Relaxed structures from a DFT study of Si(CH3)(N(CH3)2) adsorbed on W(110)

They can include metastable forms and reference structures, such as a clean host or a free molecule. Learned potentials proposed many of the starting structures, and made any amorphous part.

A slab (C3H9NSiW64), relaxed in rev-vdW-DF2 with the first 32 atoms held:
78
Lattice="10.9878 0 0 -3.6626 10.3594 0 0 0 25" pbc="T T F"
W 0 0 6
W 2.747 0 6
W 5.494 0 6
W 8.241 0 6
W -0.916 2.59 6
W 1.831 2.59 6
W 4.578 2.59 6
W 7.325 2.59 6
W -1.831 5.18 6
W 0.916 5.18 6
W 3.663 5.18 6
W 6.41 5.18 6
W -2.747 7.769 6
W 0 7.769 6
W 2.747 7.769 6
W 5.494 7.769 6
W 0.916 1.295 8.243
W 3.663 1.295 8.243
W 6.41 1.295 8.243
W 9.156 1.295 8.243
W 0 3.885 8.243
W 2.747 3.885 8.243
W 5.494 3.885 8.243
W 8.241 3.885 8.243
W -0.916 6.475 8.243
W 1.831 6.475 8.243
W 4.578 6.475 8.243
W 7.325 6.475 8.243
W -1.831 9.064 8.243
W 0.916 9.064 8.243
W 3.663 9.064 8.243
W 6.41 9.064 8.243
W -0.002 0.003 10.486
W 2.744 0.005 10.491
W 5.495 -0.001 10.489
W 1.823 2.596 10.493
W 4.572 2.591 10.491
W 7.317 2.568 10.456
W 10.067 2.593 10.494
W 0.911 5.184 10.494
W 3.66 5.181 10.486
W 6.413 5.173 10.496
W 9.142 5.19 10.498
W -2.739 7.769 10.496
W 0.018 7.785 10.456
W 2.754 7.769 10.484
W 5.513 7.756 10.499
W 4.581 10.352 10.484
W 6.422 1.306 12.638
W 4.566 6.47 12.649
W 0.91 9.049 12.638
W 6.41 9.078 12.649
W 0.913 1.307 12.661
W 3.664 1.294 12.662
W 9.167 1.289 12.663
W 8.21 3.829 12.663
W 0 3.885 12.689
W 2.735 3.883 12.661
W 5.477 3.882 12.651
W -0.872 6.521 12.663
W 1.84 6.467 12.663
W -1.834 9.082 12.651
W 3.664 9.064 12.656
W 7.297 6.496 12.813
Si 8.974 5.307 14.588
N 7.47 6.378 15.05
H 6.22 4.685 15.347
H -2.315 8.105 15.345
H 5.456 6.259 15.728
H 6.936 8.328 15.719
C 6.395 5.68 15.784
C 7.784 7.624 15.781
H -0.419 4.17 16.104
C -1.3 4.807 16.269
H 6.673 5.56 16.848
H -0.987 5.693 16.841
H 7.983 7.402 16.845
H 8.95 4.239 16.856

A slab (C3H9NSiW64), relaxed in rev-vdW-DF2 with the first 32 atoms held:
78
Lattice="10.9878 0 0 -3.6626 10.3594 0 0 0 25" pbc="T T F"
W 0 0 6
W 2.747 0 6
W 5.494 0 6
W 8.241 0 6
W -0.916 2.59 6
W 1.831 2.59 6
W 4.578 2.59 6
W 7.325 2.59 6
W -1.831 5.18 6
W 0.916 5.18 6
W 3.663 5.18 6
W 6.41 5.18 6
W -2.747 7.769 6
W 0 7.769 6
W 2.747 7.769 6
W 5.494 7.769 6
W 0.916 1.295 8.243
W 3.663 1.295 8.243
W 6.41 1.295 8.243
W 9.156 1.295 8.243
W 0 3.885 8.243
W 2.747 3.885 8.243
W 5.494 3.885 8.243
W 8.241 3.885 8.243
W -0.916 6.475 8.243
W 1.831 6.475 8.243
W 4.578 6.475 8.243
W 7.325 6.475 8.243
W -1.831 9.064 8.243
W 0.916 9.064 8.243
W 3.663 9.064 8.243
W 6.41 9.064 8.243
W 2.746 0.002 10.491
W 5.498 0.005 10.492
W 1.826 2.592 10.485
W 4.573 2.586 10.488
W 7.321 2.587 10.484
W 10.057 2.601 10.498
W 0.91 5.184 10.496
W 3.661 5.18 10.482
W 6.415 5.166 10.489
W 9.145 5.179 10.494
W -2.731 7.777 10.487
W 0.017 7.785 10.463
W 2.751 7.767 10.488
W 5.498 7.767 10.486
W -3.661 10.358 10.482
W 4.581 10.356 10.489
W 0.909 1.293 12.647
W 6.408 1.287 12.649
W 9.152 1.273 12.637
W 5.486 3.884 12.642
W 0.91 9.052 12.645
W 3.66 1.29 12.657
W 0.024 3.889 12.659
W 2.75 3.887 12.652
W -0.87 6.487 12.701
W 1.844 6.472 12.665
W 4.581 6.473 12.661
W 7.294 6.472 12.68
W -1.843 9.061 12.659
W 3.663 9.056 12.662
W 6.41 9.053 12.658
W 8.235 3.867 12.794
Si 8.768 5.833 14.703
N 8.562 4.005 15.04
H -0.321 3.648 15.151
H 6.491 4.218 15.489
H 9.64 2.251 15.595
C 9.73 3.35 15.659
H 7.16 2.583 15.764
C 7.368 3.662 15.851
H -2.338 7.743 16.26
C 8.454 6.668 16.375
H -1.168 3.646 16.721
H 7.412 6.538 16.705
H 7.542 3.912 16.913
H -1.862 6.269 17.152
